Calculated properties

The (100) facet of Pb7Ca in Fm-3m was studied in r2SCAN, where its surface formation energy equals 0.39 J/m².
The (211) facet of AuBe5-type Ni5Hf was studied in r2SCAN, where its surface formation energy equals 2.48 J/m².
Within r2SCAN, the (401) facet of As2TeSe2 in C2/m is found to have a surface formation energy of 0.08 J/m².
The (100) facet of Mg4TeSe3 in Pmn21 was studied in r²SCAN+rVV10, where its surface formation energy equals 0.55 J/m².
Within r2SCAN, the (20-1) facet of PtCa2Si2 in C2/m is found to have a surface formation energy of 0.65 J/m².
The (110) facet of CrMgBaF7 in P21/c was studied in r²SCAN+U, where its surface formation energy equals 0.62 J/m².
Within r2SCAN, the (013) surface of TiNiGe in Pnma (no spin) is found to have a surface formation energy of 2.08 J/m².
The (100) facet of Pd21Mn11 in P4/mmm was studied in r2SCAN, where its surface formation energy equals 1.65 J/m².